First-principles data

| formula | symmetry | functional | result |
|---|---|---|---|
| Ce(IO3)3 | P21/c | DFT (r2SCAN) | density of states effective mass for electrons 4.8 mₑ; effective DOS Nc (T = 300 K) 2.7e+20 cm^-3; separation between the lowest conduction band and the next one of the same spin 0.00 eV; energy separation to the opposite-spin conduction band minimum 0.11 eV; valence-band density-of-states effective mass 23 mₑ; effective density of states for holes at T = 300 K 2.8e+21 cm^-3 |
| GaHfCl₅ | C2/c | r2SCAN+rVV10 | density of states effective mass for electrons 1.4 mₑ; effective DOS Nc (T = 300 K) 3.9e+19 cm^-3; energy separation to the next conduction band 0.00 eV; hole mass 1.8 mₑ; valence-band density-of-states effective mass 4.5 mₑ; effective density of states for holes at T = 300 K 2.4e+20 cm^-3 |
| Cs₃KSb₂O₅ | Cm | r2SCAN+rVV10 | density of states effective mass for electrons 2.7 mₑ; effective DOS Nc (T = 300 K) 1.1e+20 cm^-3; energy separation to the next conduction band 0.32 eV; hole mass 4.0 mₑ; valence-band density-of-states effective mass 7.8 mₑ; effective density of states for holes at T = 300 K 5.5e+20 cm^-3 |
| CaSeO₃·6H₂O | R3 | r2SCAN+rVV10 | density of states effective mass for electrons 6.9 mₑ; effective DOS Nc (T = 300 K) 4.6e+20 cm^-3; energy separation to the next conduction band 0.10 eV; hole mass 27 mₑ; valence-band density-of-states effective mass 27 mₑ; effective density of states for holes at T = 300 K 3.5e+21 cm^-3 |
| Al₂Te₃ | Cc | r2SCAN+rVV10 | density of states effective mass for electrons 0.75 mₑ; effective DOS Nc (T = 300 K) 1.6e+19 cm^-3; energy separation to the next conduction band 0.09 eV; hole mass 0.73 mₑ; valence-band density-of-states effective mass 1.4 mₑ; effective density of states for holes at T = 300 K 4.3e+19 cm^-3 |
| TlCuPaTe₃ | Cmcm | r2SCAN+rVV10 | density of states effective mass for electrons 7.8 mₑ; effective DOS Nc (T = 300 K) 5.5e+20 cm^-3; separation between the lowest conduction band and the next one of the same spin 0.00 eV; valence-band density-of-states effective mass 25 mₑ; effective density of states for holes at T = 300 K 3.2e+21 cm^-3; splitting between the top valence band and the next same-spin band 0.00 eV |
| Li₂PdF₆ | P4₂/mnm | DFT (r2SCAN) | density of states effective mass for electrons 17 mₑ; effective DOS Nc (T = 300 K) 1.7e+21 cm^-3; energy separation to the next conduction band 0.00 eV; hole mass 7.5 mₑ; valence-band density-of-states effective mass 13 mₑ; effective density of states for holes at T = 300 K 1.2e+21 cm^-3 |
| Ac2NBr3 | Ibam | r2SCAN+rVV10 | density of states effective mass for electrons 0.83 mₑ; effective DOS Nc (T = 300 K) 1.9e+19 cm^-3; energy separation to the next conduction band 0.16 eV; hole mass 2.0 mₑ; valence-band density-of-states effective mass 1.9 mₑ; effective density of states for holes at T = 300 K 6.8e+19 cm^-3 |
| CsBaNbSe₄ | P2₁/m | r2SCAN+rVV10 | density of states effective mass for electrons 2.7 mₑ; effective DOS Nc (T = 300 K) 1.1e+20 cm^-3; energy separation to the next conduction band 0.06 eV; hole mass 1.3 mₑ; valence-band density-of-states effective mass 2.4 mₑ; effective density of states for holes at T = 300 K 9.2e+19 cm^-3 |
| PdSiS | Pca2₁ | DFT (r2SCAN) | density of states effective mass for electrons 0.52 mₑ; effective DOS Nc (T = 300 K) 9.3e+18 cm^-3; energy separation to the next conduction band 0.61 eV; hole mass 0.43 mₑ; valence-band density-of-states effective mass 1.2 mₑ; effective density of states for holes at T = 300 K 3.2e+19 cm^-3 |
| KCdAsO₄ | R3̄ | DFT (r2SCAN) | density of states effective mass for electrons 0.47 mₑ; effective DOS Nc (T = 300 K) 8.1e+18 cm^-3; energy separation to the next conduction band 2.11 eV; hole mass 10 mₑ; valence-band density-of-states effective mass 13 mₑ; effective density of states for holes at T = 300 K 1.2e+21 cm^-3 |
| CaCuF₆ | P1̄ | DFT (r2SCAN) | density of states effective mass for electrons 15 mₑ; effective DOS Nc (T = 300 K) 1.4e+21 cm^-3; separation between the lowest conduction band and the next one of the same spin 0.55 eV; hole mass 7.6 mₑ; valence-band density-of-states effective mass 13 mₑ; effective density of states for holes at T = 300 K 1.2e+21 cm^-3 |